DFT results

Dissolved W in Mo2N in I41/amd (rich limits set by the pure elements or spontaneous vacancies, ignoring other compounds) was studied in DFT-r2SCAN (remark: not checked against measurements; the host's order may not be its lowest; the perfect host can distort, which makes this less sure; a lower, rearranged form of the interstitial may be missing; this route is in doubt), where its equilibrium activation energy of diffusion as an interstitial, from its most stable site (Mo-rich) equals 8.20 eV and its equilibrium activation energy of diffusion as an interstitial, from its most stable site (N-rich) equals 8.22 eV. Within HSE06-D3(BJ)//r2SCAN+rVV10 with a CCSD(T) cluster correction, the etch step (*Si)SiF3 → *SiF + SiF2(g) (SiF2 leaving; once the site has reacted with 2 F2) on Si(110) surface with each topmost Si atom bonded to one F atom (1.25 nm² cell) (remark: r2SCAN+rVV10 missed its lab check on barriers) is found to have an activation barrier of 1.72 eV. Silicon atoms randomly occupying molybdenum lattice sites in Mo3Si in Pm-3n (3.1 per 100 lattice sites, or 4% of the Mo sites) was studied in DFT-PBEsol, where its typical distance from Si to the nearest Si equals 3.70 Å, its typical distance from Si to the nearest Mo equals 2.69 Å and its typical distance from Mo to the nearest Mo equals 2.42 Å. An In atom (bonded to 4 O; to 6 O without the defect; 2.49 Å from the defect) at an O vacancy holding one H (charge +1; as H on metal; the missing O was bonded to 4 In; nearest metals In at 1.9 Å, In at 2.2 Å, In at 2.5 Å, Zn at 2.9 Å and In at 2.9 Å) in a-In-Zn-O (cation ratio In:Zn = 1:2) was studied in HSE06 on r2SCAN geometries (remark: such values missed their lab check, which had only other elements; a learned potential made the glass), where its quadrupole coupling C_Q of ¹¹⁵In equals -261 MHz.